PBEsol on rescaled r2SCAN geometries gives a freestanding 1.28-nm-thick (0001)-oriented thin film of WC (No. 187) (9 atomic layers, both faces W-terminated, with 6.8 Cl atoms/nm² adsorbed in an ordered layer on the top face) (remark: not checked against measurements; the adsorbed atoms are so close that they probably repel and overlap) a chlorine adsorption energy ΔE_ads per adatom (referenced to ½ Cl2, negative if favorable, without zero-point correction) of -2.69 eV.